Crystal & Symmetry & Method & Elastic constant C11 [GPa] & Elastic constant C12 [GPa] & Elastic constant C13 [GPa] & Elastic constant C33 [GPa] & Elastic constant C44 [GPa] & Elastic constant C66 [GPa] \\
\hline
Ba3Si2 & P43212 & r2SCAN meta-GGA & 51.6 & 18.6 & 23.4 & 60.1 & 23.8 & 10.1 \\